Calculated properties

At the HSE06 on r²SCAN geometries level, an O atom (bonded to 2 In and 2 Zn; 3.54 Å from the defect) at interstitial H (charge -1; as H on metal; nearest metals In at 1.8 Å, Zn at 1.9 Å, In at 2.3 Å, Ga at 2.5 Å and Zn at 3.4 Å) in amorphous In-Ga-Zn-O (In:Ga:Zn = 5:1:3) (remark: such values missed their lab check; a learned potential made the glass; usually not the lowest form at this charge; the sign means little, as η is near 1) shows a C_Q (e²qQ/h) of ¹⁷O of 2.39 MHz.